Computed values

r2SCAN ΔSCF on r2SCAN+rVV10 geometries predicts that a surface N atom (bonded to 3 Al, and to Zn of the adsorbate; 1.8 Å below the adsorbate-free surface's top heavy atom) beside the adsorbed product of the step N-H* + ZnEt2 → N-ZnEt* + C2H6 on AlN(101̄0) with coadsorbed NH₂ and H, one on each first-layer Al and N atom, respectively (θ = 1.08 nm⁻²) (remark: its lab check passed, but had no case like this; the product may have lower forms) has a N 1s binding energy (referenced to the vacuum level of the adsorbate-free surface, calibrated to one measured line) of 400.70 eV, a binding energy offset of the nitrogen 1s photoemission peak from the substrate's own peak of -0.16 eV, a ΔBE_initial(N 1s) vs. substrate peak of -0.09 eV and a final-state (screening) contribution to the N 1s binding energy shift from the substrate line of -0.07 eV.

r2SCAN ΔSCF on r2SCAN+rVV10 geometries gives an N atom (bonded to C and Mo) of intact adsorbed Mo(NtBu)2(NMe2)2 on bare (111)-oriented copper surface (θ = 0.67 nm⁻²) (remark: its lab check passed, but had no case like this; a charge-transfer final state, so the main line may lie higher) a N 1s binding energy (referenced to the Fermi level, calibrated to one measured line) of 397.24 eV.

r2SCAN ΔSCF on r2SCAN+rVV10 geometries predicts that a surface N atom (bonded to 2 Si, and to O of the adsorbate; 2.5 Å below the adsorbate-free surface's top heavy atom) beside adsorbed atomic O on β-Si3N4(10-10) with 4.5 NH2 and 4.5 NH per nm² (coverage 0.76 per nm²) (remark: its lab check passed, but had no case like this; at best metastable, as a reacted form is lower; a bond of the surface opens) has a N 1s binding energy (referenced to the vacuum level of the adsorbate-free surface, calibrated to one measured line) of 402.85 eV, a binding energy offset of the nitrogen 1s photoemission peak from the substrate's own peak of 1.51 eV, a ΔBE_initial(N 1s) vs. substrate peak of 1.36 eV and a final-state (screening) contribution to the N 1s binding energy shift from the substrate line of 0.15 eV.

r2SCAN ΔSCF gives an added N atom (bonded to 1 Al at 1.85 Å and 3 Mo at 1.97 to 2.04 Å; 1.0 Å outside the electrode's outer plane) at N on O's site (1.0 Å outside the electrode's outer plane) in a stack of Mo(110)/amorphous Al₂O₃/Mo(110) with an excess of 6.2 O atoms nm⁻² (remark: atoms' shifts narrowly missed their lab check; one small model of the interface; the stack has a lower, rebuilt form; includes a wider rearrangement of the stack; atoms move off their sites; the oxide's binding energies are probably too high) a N 1s BE (vs. E_F, calibrated to one measured line) of 396.30 eV.

RPBE ΔSCF on r2SCAN+rVV10 geometries predicts that an N atom (bonded to 2 H and C) of intact adsorbed aniline on bare (111)-oriented platinum surface (θ = 0.94 nm⁻²) (remark: its lab check passed, but had no case like this) has a N 1s binding energy (referenced to the Fermi level, calibrated to one measured line) of 399.30 eV.

HSE06 ΔSCF on r2SCAN+rVV10 geometries gives an N atom (in C10H26MoN3O; bonded to H, C and Mo) of the adsorbed product of the step O-Mo(NtBu)2(NMe2)* + H2O → O-Mo(NtBu)(NHtBu)(NMe2)(OH)* (earlier: Mo(NtBu)2(NMe2)2 binds at O-H and loses NMe2 as HNMe2) on (101) face of alpha-cristobalite SiO₂ carrying 4.9 hydroxyls per square nanometre as single silanols (θ = 0.61 nm⁻²) (remark: its lab check passed, but had no case like this; the product may have lower forms) a N 1s binding energy (referenced to the vacuum level of the adsorbate-free surface, calibrated to one measured line) of 403.82 eV.

r2SCAN ΔSCF on r2SCAN+rVV10 geometries gives an N atom (bonded to 2 C and Si) of intact adsorbed SiH3(NiPr2) on pristine p(2×2)-reconstructed Ge(100) with buckled dimers (θ = 0.78 nm⁻²) (remark: its lab check passed, but had no case like this) a N 1s binding energy (referenced to the vacuum level of the adsorbate-free surface, calibrated to one measured line) of 403.42 eV.

LAK ΔSCF on r2SCAN geometries gives an N atom (bonded to 5 Ti at 2.06 to 2.15 Å; 3.1 Å from the defect's centre; in the electrode's outer plane) at N on O's site (2.0 Å into the amorphous ZrO2 from the electrode's outer plane) in a stack of amorphous ZrO2 between TiN(001) electrodes with 5.2 more O per nm² (remark: atoms' shifts narrowly missed their lab check; one small model of the interface) a N 1s BE (vs. E_F, calibrated to one measured line) of 396.27 eV and a shift in the nitrogen 1s binding energy from its average in the interior of the electrode in the structure without the defect of -0.96 eV.